rhombohedral ordered Mg₀.₅Cd₀.₅Te (space group R3m), Ga_Mg (site 1 of 2), 1 of 8 replaced by DFT-HSE06 (remark: doubtful: it includes the strain energy of another functional's geometry) -> substitution energy 2.15 eV
monoclinic intermetallic TiIrAu (space group C2/m), Ni_Ir, 1 of 12 replaced by DFT-HSE06 (remark: doubtful: the cell isn't fully relaxed) -> substitution energy 0.42 eV
monoclinic CsAgTeS₃ (space group P2₁/c), Sb_S (site 3 of 3), 1 of 12 replaced by MACE-MPA-0 (machine-learned potential) -> substitution energy 1.37 eV
tetragonal Ca₂Ru₂O₇ (calcium ruthenium oxide) (space group I4₁/amd), Pb_Ru, 1 of 8 replaced by DFT-r2SCAN -> substitution energy 1.65 eV
tetragonal In₅GaP₄As₂ (space group P4̄m2), Ge_P (next to 4 In), 1 of 8 replaced by DFT-PBEsol -> substitution energy 1.27 eV
monoclinic La₂YSnN (lanthanum yttrium tin nitride) (space group P2/m), Sc_Y, 1 of 6 replaced by DFT-PBEsol -> substitution energy 0.10 eV
monoclinic Zr₅C₃N₂ (space group C2/m), Ti_Zr (site 3 of 3), 1 of 15 replaced by DFT-PBEsol -> substitution energy 0.53 eV
tetragonal CZTSe (space group I4̄2m), Li_Sn, 1 of 4 replaced by vdW-DF-cx (remark: doubtful: it includes the strain energy of another functional's geometry) -> substitution energy -0.01 eV
cubic trinickel silicide (space group Pm3̄m), Sb_Si, 1 of 8 replaced by PET-OMAD-S (machine-learned potential) -> substitution energy 1.80 eV
tetragonal intermetallic Sr₃Ni₄Cu₄ (space group I4̄2m), Co_Cu, 1 of 12 replaced by DFT-PBEsol -> substitution energy 0.99 eV
tetragonal intermetallic Ti₁₂AgIn₃ (space group P4/mmm), Pb_In (site 2 of 2), 1 of 6 replaced by r2SCAN+SOC (remark: doubtful: it includes the strain energy of another functional's geometry) -> substitution energy 0.28 eV
tetragonal intermetallic ZrIrPtZn (space group I4̄m2), Hf_Zr, 1 of 8 replaced by MACE-MPA-0 (machine-learned potential) -> substitution energy -0.28 eV
tetragonal intermetallic Nb₃Mn₂Ru (space group P4/mmm), W_Nb (next to 8 Mn and 6 Nb), 1 of 12 replaced by DFT-HSE06 -> substitution energy 1.01 eV
SnGe9 (space group Cm), P substituting for Ge (site 4 of 5), 1 in 27 by DFT-HSE06 -> substitution energy 0.79 eV
δ3-molybdenum mononitride, Pd_Mo (site 1 of 2), 1 of 16 replaced by DFT (LDA) (remark: doubtful: it includes the strain energy of another functional's geometry) -> substitution energy 3.42 eV
Ti3Mo13 (space group Amm2), V substituting for Mo (site 6 of 7), 1 in 26 by optB88-vdW (remark: doubtful: it includes the strain energy of another functional's geometry) -> substitution energy -0.04 eV